Calculated properties

At the r2SCAN+rVV10 level, a shorted capacitor of wurtzite Al0.67Sc0.33N (0001) between Pt(111) electrodes (8 cation planes thick, ordered alloy with zigzag chains of the rarer cation, fcc Pt strained to fit the film, abrupt single-domain model, polarized from bottom to top, with one added N atom in the bottom electrode, one per 55 Å², neutral cell) (remark: not checked against measurements) shows a formation energy of the added N (relative to N2 at 0 K, uncorrected) of 0.91 eV, a number of electrons that the defect gives the bottom electrode's own atoms (Bader) of -0.72, a number of electrons that the defect gives the top electrode's own atoms (Bader) of 0.03, a Bader charge of the added N of -0.67 e and a depth of the added N past the electrode's first metal plane of 1.57 Å. At the HSE06 (partly with r2SCAN force constants) + T-matrix and Boltzmann transport level, the point defect K_Ga in monoclinic gallium sesquioxide (octahedral Ga site, -2 charge state, free-carrier scattering neglected, defect concentration 1×10²⁰ cm⁻³, directionally averaged) (remark: the same calculation in r2SCAN missed its lab check on dopants that give free carriers; the defect's scattering is probably a little low) shows a lattice thermal conductivity at 300 K (free paths limited by boundaries to 20 nm) of 4.82 W/(m K), a lattice thermal conductivity at 300 K (free paths limited by boundaries to 100 nm) of 7.29 W/(m K) and a lattice thermal conductivity at 300 K (free paths limited by boundaries to 1000 nm) of 10.7 W/(m K). According to DFT (r2SCAN), diplatinum silicide (I4/mmm) (fully relaxed (010)[100] shear deformation) has a stiffness of the softest long-wavelength acoustic wave (at 3.9% shear strain) of 29.7 GPa. At the DFT (PBEsol) level, the band of the O-H stretch of OH bonded to three La (one mode per cell) at the reacting site after the step O-H* + HfCl4 → O-HfCl3* + HCl on hydroxylated (0001) surface of hexagonal La2O3 with 10.0 OH groups per square nanometer (cell covering 1.2 square nanometres) (remark: not checked against measurements; one of several forms of this termination; the product may have lower forms) shows an infrared intensity (per cell, field normal to the surface) of 19 km/mol. At the DD-PBE0 on HSE06 geometries level, a Ga_Al-C_N pair in 2H-aluminium nitride (charge +1, spin 1, about C1 symmetry, nucleus: N with 4 Al at 1.86 to 1.91 Å, 3.07 Å from the atom with the most spin) shows an isotropic ¹⁴N hyperfine coupling a of 2.37 MHz, an axial ¹⁴N hyperfine coupling b (A∥ = a + 2b) of 1.88 MHz, a quadrupole coupling eQVzz/h of ¹⁴N of 0.44 MHz and a net spin on the atom (in its Voronoi cell) of 0.065 electrons. According to PBEsol ΔSCF on r2SCAN geometries, an In_Ge-As_Ge pair in diamond-cubic germanium (at the measured lattice, charge 0, atom: As with 3 Ge at 2.46 Å and 1 In at 2.62 Å, part of the defect) (remark: such values missed their lab check; one k-point can split like atoms by about 0.3 eV; less sure, as charge may have moved towards the hole) has a core-level As 3d binding-energy shift (relative to As on Ge's site at charge +1) of -0.50 eV. According to r2SCAN on r2SCAN+rVV10 geometries, the reaction Si-O + H2 → Si-H + H-O of one molecule with one Si-O bond in La2Si2O7 glass (attack at Si with 4 O nearest neighbors, breaking a typical 1.61 Å bond to O, which has 1 Si and 2 La neighbors and bond angles of 95° and 139° with that bond) (remark: not checked against measurements; a learned potential made the glass; the search is unsure in glasses with a metal) has an energy of the molecule beside the bond before it reacts (relative to the free gas and the empty glass) of 0.41 eV. According to r2SCAN ΔSCF on r2SCAN+rVV10 geometries, an F atom (bonded to 2 In of the surface) of reacted ClF3 (split into Cl (on As and In), F (on Ga), F (on In) and F (on Ga and In)) on clean In0.5Ga0.5As(110) (at a coverage of 0.69/nm²) (remark: its lab check passed, but had no case like this; the alloy is an ordered stand-in; other products may be lower) has a core-level F 1s binding energy (from the vacuum level of the adsorbate-free surface, calibrated to one measured line) of 689.00 eV. At the PBEsol ΔSCF on r2SCAN geometries level, a Si atom (bonded to 2 O at 1.66 to 1.75 Å, 1 N at 1.90 Å and 1 Ti at 2.57 Å; 3.4 Å from the defect's centre; 2.0 Å into the amorphous SiO2 from the electrode's outer plane) at F on O's site (2.0 Å into the amorphous SiO2 from the electrode's outer plane) in a stack of amorphous SiO2 film with TiN(001) top and bottom electrodes and 1.7 × 10¹⁴ cm⁻² of extra oxygen (remark: atoms' shifts narrowly missed their lab check; one small model of the interface; the frozen core made Si's shifts 12% too large in test molecules) shows a core-level Si 2p binding-energy shift (relative to the same atom without the defect) of -1.48 eV, an initial-state part of the Si 2p shift (relative to the same atom without the defect) of -0.80 eV and a final-state (screening) part of the Si 2p shift (relative to the same atom without the defect) of -0.68 eV. According to r2SCAN-D4//ωB97X-D3(BJ), gas-phase e⁻ + LaCl3(OC4H8) → LaCl2(OC4H8) + Cl⁺ + 2 e⁻ (thf: tetrahydrofuran) (remark: not checked against measurements) has a thermochemical threshold energy at 0 K of 18.57 eV. According to PBEsol on HSE06 geometries, a Ga_Si-Au_Si pair in elemental silicon-I (charge +1, spin 1/2, about Cs symmetry, nucleus: Si with 3 Si at 2.34 to 2.37 Å and 1 Ga at 2.39 Å, 6.12 Å from the atom with the most spin) has a net spin on the atom (in its Voronoi cell) of 0.032 electrons. According to ωB97M-V//ωB97X-D3(BJ), gaseous RhCp(NCMe) (name: (acetonitrile)(cyclopentadienyl)rhodium) (remark: not checked against measurements) has a vertical ionization energy of 7.53 eV, an adiabatic ionization energy (the cation is rearranged) of 5.89 eV, a vertical electron affinity of 0.72 eV and an anion vertical detachment energy of 1.45 eV. At the HSE06 on r2SCAN+rVV10 geometries level, Zn,W co-doped antipolar orthorhombic Pbca Hf0.5Zr0.5O2 with 6.25% Zn and 6.25% W on the cation sites (zero stress, one Hf14Zr14Zn2W2O64 special quasirandom structure (SQS)) (remark: not checked against measurements) shows a highest filled level relative to the polar Pca21 phase's (aligned at the anions) of 0.00 eV and a lowest empty level relative to the polar Pca21 phase's (aligned at the anions) of -0.07 eV. At the optB88-vdW//rev-vdW-DF2 level, the reaction CH3CH2I* → CH2CH2I* + H* on Ir(111) precovered with 2.9 CH2CHCH2 per nm² (1.03 nm² cell) (remark: the same calculation in rev-vdW-DF2 missed its lab check on clean surfaces' barriers; the layer rearranges into a higher form than its reference, and a lower one may exist; any barrier to entering the layer is left out; further bonds break past the saddle) shows an energy of the transition state relative to the gas-phase reactant of -0.36 eV. At the G0W0@ωB97X-D3(BJ)//ωB97X-D3(BJ) level, gaseous SiFCl2Br (name: bromodichlorofluorosilane) (remark: not checked against measurements) shows a binding energy of occupied level 10 (counted from the highest, with levels of like energy grouped) of 25.0 eV, a binding energy of occupied level 11 (counted from the highest, with levels of like energy grouped) of 26.0 eV, a binding energy of occupied level 12 (counted from the highest, with levels of like energy grouped) of 26.8 eV and a binding energy of occupied level 13 (counted from the highest, with levels of like energy grouped) of 38.2 eV. At the DFT (r2SCAN) level, B replacing Si at the bcc Ta(110)/C54 TiSi2(001) coincidence interface (solute coverage of one atom per 1.18 nm², 6 surface cells matched to 15, twisted by 10.7°, Ta under 1.6% and 0.2% strain, shortest axis taken as a and longest as c) (remark: this method missed its lab check; an idealized interface, with no sites tried inside the Ta; may depend strongly on the coverage; the conductor would break within itself first) shows a Rice-Wang change in the work of separation per solute atom (negative if embrittling) (solute on the Ta fracture surface) of 0.17 eV and a change in the work of separation per area (solute on the Ta fracture surface) of 0.02 J/m². According to PBE0-D3(BJ)//ωB97X-D3(BJ), the gas-phase dissociative electron attachment e⁻ + ScCl2(OtBu) → ScCl(OtBu) + Cl⁻ (remark: not checked against measurements) has a thermochemical threshold energy at 0 K of 1.69 eV. At the LAK on r2SCAN geometries level, Zn2SnO4 (P4122) with 6.25% of the Zn sites occupied by Al (1.5×10²¹ cm⁻³) (periodic neutral impurity centers of point group 2, first coordination shell of 6 O, pristine r2SCAN lattice vectors, non-SOC calculation) (remark: the same calculation in HSE06 missed its lab check) shows a calculated change in the band gap on doping (between the host-like band edges) of 0.001 eV. At the DFT (PBEsol) level, a cluster of 2 Zn atoms on adsorbate-free tetragonal W2N(001) isostructural with β-Mo2N (lowest-energy 3D or upright configuration) (remark: the surface is metastable, as it has a lower form) shows a shortest Zn-Zn distance within the cluster of 2.49 Å, a shortest distance to a surface W atom of 2.66 Å, a net Bader charge on the cluster of -0.10 e, a net Hirshfeld spin moment on the cluster of 0.0 μB and an adhesion energy against the free cluster frozen in this shape (positive if bound) of 2.47 eV. At the r2SCAN on HSE06 geometries level, N on O's site next to Si on Hf's site in HfO2 (Pca21) (charge 0, spin 1/2, on the O site with 3 Hf at a mean 2.10 Å, about C1 symmetry) (remark: this charge is never the stable one; the electron may be partly the host's own) shows a net spin on all the Hf atoms of -0.01 electrons, a net spin on all the N atoms of 0.83 electrons, a net spin on all the O atoms of 0.19 electrons and a net spin on all the Si atoms of -0.01 electrons. According to DFT (LDA), rs-Al0.75Sc0.25N with 8.33 cation% Zn and 8.33 cation% Hf (zero stress, one Al28Sc12Hf4Zn4N48 special quasirandom structure (SQS)) (remark: the same calculation in r2SCAN+rVV10 missed its lab check) has an energy relative to the wurtzite phase of 13.6 meV per formula unit. At the transition-state theory on PBEsol with r2SCAN+rVV10's prefactor level, an individual platinum adatom on the surface of monolayer 1T-PtSe2 (remark: the same calculation in r2SCAN+rVV10 missed its lab check on barriers) shows a rate per path of hopping in the easiest direction (25 °C) of 2.7e+09 s⁻¹, a rate per path of hopping in the easiest direction (100 °C) of 9.2e+09 s⁻¹ and a rate per path of hopping in the easiest direction (250 °C) of 3.8e+10 s⁻¹. According to r2SCAN ΔSCF, an In atom (with a share of the trapped electrons; neighbours O at 2.09, 2.14, 2.16 and 2.54 Å; nearest metal Zn at 2.52 Å; 1.72 Å from the defect) at an O vacancy (charge 0; the missing O was bonded to 3 In and 1 Zn; nearest metals In at 1.7 Å, Zn at 1.9 Å, In at 2.5 Å, In at 2.6 Å and In at 3.2 Å) in amorphous 2:1:3 indium-gallium-zinc oxide (remark: not checked against measurements; a learned potential made the glass; includes a lasting rearrangement of the glass) has a core-level In 3d binding-energy shift (relative to its element's mean in the defect-free film) of -0.59 eV. At the HISS level, O-site N in amorphous In-Zn mixed oxide ([In]:[Zn] = 5:1) (at an O site with original In–O bond lengths of 2.05, 2.09 and 2.09 Å) (remark: a learned potential made the glass; not checked against measurements, and a related check on crystals missed; a single hole may be bound too weakly; one site in one model; may include the glass's own relaxation; includes a lasting rearrangement of the glass) shows a transition level below conduction band (+1/0) of 0.71 eV, a transition level below conduction band (0/-1) of 0.95 eV, a transition level above valence band (+1/0) of 1.92 eV and a transition level above valence band (0/-1) of 1.68 eV. At the optB88-vdW//rev-vdW-DF2 level, the reaction Cu(dmap)2* → Cu(CH3N(CH3)CH2C(CH3)O)(dmap)* + H* on Al/Cu-terminated θ-CuAl2(101) (dmap: 1-dimethylamino-2-propoxide) (remark: this method puts whole depositions too far uphill; a bond is so stretched that an adsorbate may be little more than its pieces) shows a reaction energy (each species adsorbed separately) of 0.65 eV. At the rev-vdW-DF2 level, the reaction CO* → C* + O* on Si-terminated TaSi2(10-12) precovered with 5.9 O per nm² (1.53 nm² of surface per periodic cell) (remark: not checked against measurements; the surface itself rearranges) shows a reaction energy (each species adsorbed separately) of -1.54 eV. According to hybrid DFT (HSE06), the point defect Au_Mg in ZnMgSe2 (P-4m2) (ordered phase of the alloy) (remark: a lower state may be missing; a further charge may be stable) has a highest stable charge of 1 e and a lowest stable charge of -1 e. At the DLPNO-CCSD(T)/CBS//B3LYP-D4 plus ωB97M-V/SMD solvation level, aqueous-phase Si–O bond cleavage by H2O in a Si(CH3)(OH)2-OH cluster model of low-k organosilicate glass (competing associative path, not the lowest found, 3 extra explicit waters, pure water) (remark: this method missed its lab check) shows a Gibbs energy barrier at 25 °C (largest rise from the reactants or any minimum reached first) of 125.9 kJ/mol. According to LAK on r2SCAN geometries, an O atom (bonded to 1 In and 3 Zn at 1.95 to 2.22 Å) in amorphous 2:1:2 indium-gallium-zinc oxide (undefected host, quenched structure no. 5) (remark: such values missed their lab check; a learned potential made the glass) has a quadrupole coupling C_Q of ¹⁷O of -1.34 MHz. According to hybrid DFT (HSE06), Si on Hf's site next to Si on Hf's site in HfSiO4 (I41/amd) (charge -1, spin 1/2, about C1 symmetry, nucleus: O with 2 Si at 1.60 to 1.63 Å, 2.75 Å from the atom with the most spin) (remark: this charge is never the stable one) has a principal ¹⁷O hyperfine value (smallest in size) of -61.2 MHz, a principal ¹⁷O hyperfine value (middle in size) of -61.3 MHz, a principal ¹⁷O hyperfine value (largest in size) of -80.9 MHz and a core-polarization part of the isotropic ¹⁷O hyperfine coupling of 3.93 MHz. At the harmonic transition-state theory on rev-vdW-DF2 level, the bond-breaking step MoI4* → MoI3* + I* on silicon-precovered molybdenum (110), 10.7 Si nm⁻² (1.12 nm² of surface per periodic cell) (remark: this method missed its lab check on clean surfaces' barriers; an adsorbed state may be short-lived; may be too fast, as any rise to the separated fragments isn't counted) shows a log10 of the forward rate constant in s⁻¹ (200 °C) of 11.9, a log10 of the forward rate constant in s⁻¹ (300 °C) of 11.9 and a log10 of the forward rate constant in s⁻¹ (400 °C) of 12.0. According to optB88-vdW on rev-vdW-DF2 geometries, an ordered monolayer of C6H6O (R-OH → RO* + H*, R = phenyl, H* on a surface anion) on Al2O3(1-102) (α phase, clean surface) (areal density 2.74 nm⁻², 2-molecule supercell) (remark: this kind of calculation missed its lab check; such changes were mostly too negative) has a change in work function on coating (the step in the vacuum level, with no band bending) of -0.39 eV.